DFT results

| crystal | space group | case | method | result |
|---|---|---|---|---|
| W₄Ta | No. 12 | biaxial ε∥ = -1.2%, (001) plane | PET-OMat-S (machine-learned potential) | strain energy 6.184 meV/atom; average of the two in-plane principal stresses (tension taken as positive) -5.021 GPa |
| B₄P₂AsSb | No. 25 | uniaxial strain ∥ [001]: -1% | MACE-MPA-0 (machine-learned potential) | strain energy 0.622 meV/atom; tension-positive uniaxial stress -1.409 GPa |